YAgOSe [R-3m], (11-20) surface, 3.9 Å film by PBEsol → ionization potential (IP) 5.20 eV
Ga6PSb5 [P3m1], Sb_{i}[0] center, 36-atom cell, μi = μi(pure element) by PBEsol → defect formation enthalpy ΔHf 1.38 eV
AcZnAsO [P4/nmm] by HSE06 → ΔEf -2.02 eV atom⁻¹
Ta2CrRu [Fm-3m] by rev-vdW-DF2 → density of states N(E) averaged over approximately EF ± 0.4 eV 0.434 states/eV per atom
YTiSi2O7 [C2], V_{O}[0] center (site 4 of 4), supercell of 33 atoms by r2SCAN (remark: doubtful) → computed largest energy gap near the Fermi level 1.570 eV
Ba4TiCoO8 [Cmmm] by PET-OMat-S (machine-learned potential) → bulk modulus 88 GPa
Pd3Se2(0001) [R32], thickness t = 5.2 Å by PBEsol → work function 5.33 eV
Rb2CdF2Cl2(100) [I4/mmm], thickness t = 9.1 Å by r2SCAN → surface energy 0.30 J m-2
Ti2TaNbC4 [Pmmm], B substituting for C (next to 2 Ta and 4 Ti), 1 in 16 by r2SCAN → substitution energy 0.76 eV
wurtzite lithium bromide(10-10) [P63mc], thickness t = 3.6 Å by PET-OMAD-S (machine-learned potential) → surface energy 0.15 J m-2
Au2Ag7Ga2 [C2/m], (010) surface, 12.0 Å film by BEEF-vdW → work function 4.63 eV
Sn3Si4C3 [P1], V_{C}[0] center (site 3 of 3), supercell of 30 atoms by PBEsol → density of states N(E) averaged over approximately EF ± 0.4 eV 0.200 states/eV per atom
Zr5S2 [P-1], Zr_{S}[0] center, 28-atom supercell, S-rich conditions by r2SCAN → defect formation enthalpy ΔHf 7.24 eV
Ca2RuRhO6(110) [C2/m], thickness t = 11.9 Å by BEEF-vdW (remark: doubtful) → net magnetization 0.02 Bohr magnetons per atom
Ti4TaN4(100) [I4/m], thickness t = 13.3 Å by HSE06 → density of states N(E) averaged over approximately EF ± 0.2 eV 0.314 states/eV per atom
Cu3Au-type MnPt3 by LDA → net magnetization 1.03 Bohr magnetons per atom; vs experimental value: saturation moment per atom 1.01 μB (Cu3Au type, 0 K, ordered state)
Ba2MgAu3Zn4 [P-4m2], V_{Au}[0] center (4-fold site), supercell of 30 atoms by HSE12s → density of states N(E) averaged over approximately EF ± 0.4 eV 0.494 states/eV per atom
LaY5Sb6 [C2/m] by r2SCAN → length of lattice vector a 7.682 Å, unit cell dimension b 13.31 Å, length of lattice vector c 7.684 Å, crystal density 5.894 g cm⁻³, mean distance to the closest neighbouring atom 3.103 Å, ∠(a, c) of the conventional cell 109.5 degrees
Zr2TaFe, thin film exposing the (110) face, thickness ≈ 9 Å, Co substituted for the outermost Fe by PBEsol → density of states N(E) averaged over approximately EF ± 0.2 eV 0.890 states/eV per atom
Mo3Ir [Pm-3n], In_{Ir} center, 1 in every 8 substituted by HSE06 → density of states N(E) averaged over approximately EF ± 0.4 eV 0.802 states/eV per atom
ScPtAgIn, thin film exposing the (110) face, thickness ≈ 12 Å, Au substituted for the outermost Ag by PBEsol → mean distance to the closest neighbouring atom 2.764 Å, thickness between the outermost atoms 9.687 Å, dNN between a substituted site and the rest of the film 2.833 Å
Te4O4Se3S [Cm] by r2SCAN+D3(BJ) → CBM effective mass 0.25 m_e
tetragonal yttrium dicarbide [I4/mmm], F_{C} center, 1 in every 16 substituted by HSEsol → density of states N(E) averaged over approximately EF ± 0.4 eV 0.188 states/eV per atom
LaPd2Sn2 [C2/m], (010) surface, 10.2 Å film by HSE06 → work function 3.85 eV